We ran r²SCAN on Te-substituted Si3Ge (P-4m2, 4.17% of the Si sublattice, dopant concentration 1.5×10²¹ cm⁻³) (ordered alloy, periodic array of neutral dopants, site beside 2 Si and 2 Ge, at the undoped r2SCAN lattice, site symmetry mm2, no spin-orbit coupling) (remark: the same calculation in HSE06 missed its lab check; another form is close in energy, and other methods may prefer it) and found that its optical effective mass along c (undoped host with as many electrons in rigid bands) is 0.508 m_e and its optical effective mass perpendicular to c (undoped host with as many electrons in rigid bands) is 0.429 m_e.
When SnO2 (P42/mnm) with H on 1.56% of the O sites (8.6×10²⁰ cm⁻³) (periodic array of neutral dopants, at the undoped r2SCAN lattice, no spin-orbit coupling) is calculated with r²SCAN (remark: the same calculation in HSE06 missed its lab check), the optical effective mass along c (undoped host with as many electrons in rigid bands) is 0.332 m_e and the optical effective mass perpendicular to c (undoped host with as many electrons in rigid bands) is 0.405 m_e.
When InGaZnO4 (space group R3m) doped with 1.4×10²¹ cm⁻³ Ta on 11.1% of the Ga sites (Ga and Zn on separate crystal planes, periodically arranged neutral dopants, cell fixed to the undoped r2SCAN one, spin-orbit interaction omitted) is calculated with r²SCAN (remark: the same calculation in HSE06 missed its lab check), the optical effective mass along c (undoped host with as many electrons in rigid bands) is 1.01 m_e and the optical effective mass perpendicular to c (undoped host with as many electrons in rigid bands) is 0.540 m_e.
When GaN:Zn (P6₃mc) with [Zn] = 6.1×10²⁰ cm⁻³ (1.39% of Ga sites) (periodically doped with neutral impurities, r2SCAN cell parameters from before doping, excluding SOC) is calculated with LAK on r2SCAN geometries (remark: the same calculation in HSE06 missed its lab check), the optical effective mass along c (undoped host with as many holes in rigid bands) is 1.55 m_e and the optical effective mass perpendicular to c (undoped host with as many holes in rigid bands) is 1.46 m_e.
We ran r²SCAN on As-doped Si3Ge (P-4m2, 2.08% of Ge sites substituted, 2.5×10²⁰ cm⁻³) (ordered alloy, periodically repeated neutral dopants, lattice constants fixed at the undoped r2SCAN values, no SOC) (remark: the same calculation in HSE06 missed its lab check) and found that its optical effective mass along c (undoped host with as many electrons in rigid bands) is 0.328 m_e and its optical effective mass perpendicular to c (undoped host with as many electrons in rigid bands) is 0.521 m_e.
We ran LAK on r2SCAN geometries on 4H-SiC:As (P63mc, [As] = 1.3×10²¹ cm⁻³, 2.78% of C sites) (neutral dopants periodically arranged on hexagonal sites (4 Si neighbors, symmetry 3m), undoped lattice constants from r2SCAN, SOC omitted) (remark: the same calculation in HSE06 missed its lab check; another form is close in energy, and other methods may prefer it) and found that its optical effective mass along c (undoped host with as many electrons in rigid bands) is 0.707 m_e and its optical effective mass perpendicular to c (undoped host with as many electrons in rigid bands) is 0.387 m_e.
When InGaZnO4 (space group R3m) doped with 3.1×10²¹ cm⁻³ Zr on 25% of the In sites (Ga and Zn on separate crystal planes, periodically arranged neutral dopants, cell fixed to the undoped r2SCAN one, spin-orbit interaction omitted) is calculated with r²SCAN (remark: the same calculation in HSE06 missed its lab check), the optical effective mass along c (undoped host with as many electrons in rigid bands) is 1.01 m_e and the optical effective mass perpendicular to c (undoped host with as many electrons in rigid bands) is 0.561 m_e.
We ran LAK on r2SCAN geometries on ZnO (P63mc) with Br on 6.25% of the O sites (2.6×10²¹ cm⁻³) (periodic array of neutral dopants, at the undoped r2SCAN lattice, no spin-orbit coupling) (remark: the same calculation in HSE06 missed its lab check) and found that its optical effective mass along c (undoped host with as many electrons in rigid bands) is 0.567 m_e and its optical effective mass perpendicular to c (undoped host with as many electrons in rigid bands) is 0.586 m_e.
When tetragonal SnO2 (P42/mnm) with 4.17% of the Sn atoms replaced by Ta (1.1×10²¹ cm⁻³) (periodically doped with neutral impurities, r2SCAN cell parameters from before doping, excluding SOC) is calculated with HSE06 on r2SCAN geometries (remark: this method missed its lab check), the optical effective mass along c (undoped host with as many electrons in rigid bands) is 0.338 m_e and the optical effective mass perpendicular to c (undoped host with as many electrons in rigid bands) is 0.416 m_e.
When ZnO (P63mc) with Nb on 6.25% of the Zn sites (2.6×10²¹ cm⁻³) (periodic array of neutral dopants, at the undoped r2SCAN lattice, no spin-orbit coupling) is calculated with LAK on r2SCAN geometries (remark: the same calculation in HSE06 missed its lab check), the optical effective mass along c (undoped host with as many electrons in rigid bands) is 0.567 m_e and the optical effective mass perpendicular to c (undoped host with as many electrons in rigid bands) is 0.586 m_e.
We ran TASK on r2SCAN geometries on Te-doped Si3Ge (P-4m2, 2.08% of Si sites substituted, 7.5×10²⁰ cm⁻³) (ordered alloy, periodic array of neutral dopants, site beside 2 Si and 2 Ge, at the undoped r2SCAN lattice, site symmetry mm2, no spin-orbit coupling) (remark: the same calculation in HSE06 missed its lab check; another form is close in energy, and other methods may prefer it) and found that its optical effective mass along c (undoped host with as many electrons in rigid bands) is 0.487 m_e and its optical effective mass perpendicular to c (undoped host with as many electrons in rigid bands) is 0.438 m_e.
When hexagonal GaN (P63mc) with Sn substituting for 6.25% of the Ga atoms (2.7×10²¹ cm⁻³) (periodically doped with neutral impurities, r2SCAN cell parameters from before doping, excluding SOC) is calculated with r²SCAN (remark: the same calculation in HSE06 missed its lab check), the optical effective mass along c (undoped host with as many electrons in rigid bands) is 0.593 m_e and the optical effective mass perpendicular to c (undoped host with as many electrons in rigid bands) is 0.663 m_e.